formula	symmetry	system	theory	remark	result
Cr2Nb2C3Si	No. 156	under biaxial strain of +1% in the (0001) plane, other dimensions fixed	DFT (LDA)	-	density of states within about 0.4 eV of the Fermi energy 0.740 states/eV per atom; spin polarization P close to the Fermi level 14.65 %; maximum spin magnetic moment on a single atom 1.181 Bohr magnetons; total energy per atom referenced to zero strain 3.495 meV atom⁻¹; mean in-plane stress (negative in compression) 5.566 GPa
ordered SnSe1.5Te0.5	No. 164	-	DFT (LDA)	-	density of states within about 0.4 eV of the Fermi energy 0.312 states/eV per atom
tungsten trisulphide (WS3)	No. 140	at 3 gigapascals	DFT (LDA)	-	density of states within about 0.4 eV of the Fermi energy 0.262 states/eV per atom
Ru11Pt	Pmm2	+1.5% uniaxial strain along [100]	DFT (LDA)	-	density of states within about 0.4 eV of the Fermi energy 0.879 states/eV per atom
elemental antimony (Sb)	No. 123	-	DFT (LDA)	-	density of states within about 0.4 eV of the Fermi energy 0.519 states/eV per atom
ordered NiSi0.25Ge0.75	No. 31	-	DFT (LDA)	-	density of states within about 0.4 eV of the Fermi energy 0.286 states/eV per atom
Zr6TiN7	R-3m	+0.5% biaxial strain in the (0001) plane	DFT (LDA)	-	density of states within about 0.4 eV of the Fermi energy 0.337 states/eV per atom; total energy per atom referenced to zero strain 0.808 meV atom⁻¹; mean in-plane stress (negative in compression) 2.366 GPa
W3NbS4Te4	No. 156	under biaxial strain of +2.4% in the (0001) plane, other dimensions fixed	PBE+D3(BJ)	doubtful	density of states within about 0.4 eV of the Fermi energy 0.242 states/eV per atom
WMo2ReS8	Cm	-4.5% uniaxial strain along [010]	optB88-vdW	-	density of states within about 0.4 eV of the Fermi energy 0.203 states/eV per atom
MoSiC2	P3m1	P3m1 order with 38% unlike pairs	DFT-r2SCAN	-	density of states within about 0.4 eV of the Fermi energy 0.395 states/eV per atom
Nb4C3Si	P63/mmc	-2% uniaxial strain along [0001]	DFT-PBEsol	doubtful	density of states within about 0.4 eV of the Fermi energy 0.379 states/eV per atom; total energy per atom referenced to zero strain 3.365 meV atom⁻¹
ordered CoGe1.75Si0.25	No. 5	uniaxially strained by -1.5% along [100]	DFT-PBE	-	density of states within about 0.4 eV of the Fermi energy 0.425 states/eV per atom; total energy per atom referenced to zero strain 2.054 meV atom⁻¹; stress along the uniaxial loading direction (positive for tension) -2.647 GPa
Mn3FeNi12	No. 123	-	DFT (LDA)	-	density of states within about 0.4 eV of the Fermi energy 1.051 states/eV per atom; spin polarization P close to the Fermi level 11.47 %; maximum spin magnetic moment on a single atom 2.810 Bohr magnetons
tin ditelluride (SnTe2)	No. 227	-	DFT-PBEsol	-	density of states within about 0.4 eV of the Fermi energy 0.649 states/eV per atom
NbTi3O8	No. 12	-	DFT (LDA)	doubtful	density of states within about 0.4 eV of the Fermi energy 0.362 states/eV per atom
MnPdPtNi9	P4mm	-	DFT-r2SCAN	-	density of states within about 0.4 eV of the Fermi energy 0.932 states/eV per atom; spin polarization P close to the Fermi level -63.94 %; maximum spin magnetic moment on a single atom 3.659 Bohr magnetons
CoPdNi2Si8	No. 8	biaxially strained by -1.6% in the (001) plane	DFT-r2SCAN	-	density of states within about 0.4 eV of the Fermi energy 0.190 states/eV per atom; total energy per atom referenced to zero strain 4.826 meV atom⁻¹; mean in-plane stress (negative in compression) -3.588 GPa
GeS	P63/mmc	-	DFT-r2SCAN	-	density of states within about 0.4 eV of the Fermi energy 0.095 states/eV per atom
PtCrO2	C2/m	-3% uniaxial strain along [001]	DFT-PBE	-	density of states within about 0.4 eV of the Fermi energy 0.170 states/eV per atom; maximum spin magnetic moment on a single atom 2.693 Bohr magnetons; total energy per atom referenced to zero strain 11.84 meV atom⁻¹; stress along the uniaxial loading direction (positive for tension) -10.81 GPa
ReMoO6	No. 90	biaxially strained by -1% in the (100) plane	DFT-PBEsol	-	density of states within about 0.4 eV of the Fermi energy 0.155 states/eV per atom; total energy per atom referenced to zero strain 2.589 meV atom⁻¹; mean in-plane stress (negative in compression) -2.934 GPa
elemental bismuth-II	-	-	DFT-PBEsol	-	density of states within about 0.4 eV of the Fermi energy 0.544 states/eV per atom
In5AlN3Sb3	No. 6	same cell size and shape as Ga5AlN3Sb3	DFT-PBE	-	density of states within about 0.4 eV of the Fermi energy 0.238 states/eV per atom
pentamolybdenum trisilicide (Mo5Si3)	No. 140	same cell size and shape as Mo5Ge3	DFT-PBE	-	density of states within about 0.4 eV of the Fermi energy 0.707 states/eV per atom
Ba3RuTi2O9	No. 123	-	DFT (LDA)	doubtful	density of states within about 0.4 eV of the Fermi energy 0.251 states/eV per atom; maximum spin magnetic moment on a single atom 0.002 Bohr magnetons
FeAl6	Cmcm	-	DFT (LDA)	-	density of states within about 0.4 eV of the Fermi energy 0.332 states/eV per atom
CrFeGa2	P4/mmm	-	optB86b-vdW	-	density of states within about 0.4 eV of the Fermi energy 0.815 states/eV per atom; maximum spin magnetic moment on a single atom 2.926 Bohr magnetons
Sn3Si4C3Ge4	No. 160	at 2 gigapascals	rVV10	-	density of states within about 0.4 eV of the Fermi energy 0.291 states/eV per atom
W3HfS8	No. 187	-	r²SCAN+rVV10	-	density of states within about 0.4 eV of the Fermi energy 0.090 states/eV per atom
Si3Sb4	P63/m	-	RPBE	-	density of states within about 0.4 eV of the Fermi energy 0.318 states/eV per atom
RuIr2TaO8	No. 35	-	revPBE	-	density of states within about 0.4 eV of the Fermi energy 0.411 states/eV per atom; spin polarization P close to the Fermi level -4.03 %; maximum spin magnetic moment on a single atom 0.580 Bohr magnetons
Hf5NbCN5	P3m1	-	DFT-PBE	-	density of states within about 0.4 eV of the Fermi energy 0.302 states/eV per atom
In3Te4	Fd-3m	-	DFT-PBEsol	-	density of states within about 0.4 eV of the Fermi energy 0.322 states/eV per atom; VRH shear modulus G 6.20 GPa; E_VRH 17.73 GPa; elastic stiffness constant C11 44.18 GPa; elastic stiffness constant C12 40.79 GPa; elastic stiffness constant C44 13.60 GPa